Computed values

NpPtPH (P3m1)
functional: r2SCAN
absolute value of the spin moment μ_S at the Np site (SOC included): 3.16 μB
total spin magnetization with SOC: 3.66 μB per formula unit

MnP3O9 (P-1)
functional: r2SCAN+U
formation energy: -2.3 eV atom⁻¹

Sr3Sc2TeO9 (P-3m1)
functional: r2SCAN
in-plane (ab) electron effective mass: 1.1 mₑ
electron effective mass m_e* along the c direction: 1.2 mₑ

PbErCuSe3 (Pnma)
functional: r2SCAN
remark: 4f levels left out
ΔE_hull: 0.0 meV/atom
density: 7.80 g/cm^3
formation energy with SOC: -1.148 eV atom⁻¹
measured: PbErCuSe3 (orthorhombic): density = 7.884 g/cm³ (X-ray)

Li3SbS4 (Pmn2_1)
functional: r2SCAN
Sb–S nearest-neighbor distance: 2.34 Å
Li–S nearest-neighbor distance: 2.41 Å

Ba2AgAu4Si3 (P-4m2)
functional: r2SCAN
C11: 116 GPa
C12: 59.2 GPa
C13: 73.1 GPa
C33: 118 GPa
C44: 29.8 GPa
C66: 21.3 GPa

Y2Zr24O51 (Pmm2)
functional: HSE06
calculated VBM–CBM gap: 4.0 eV

CoFe3V2(PO4)6 (P1)
functional: r2SCAN+U
volume per atom: 12 Å^3/atom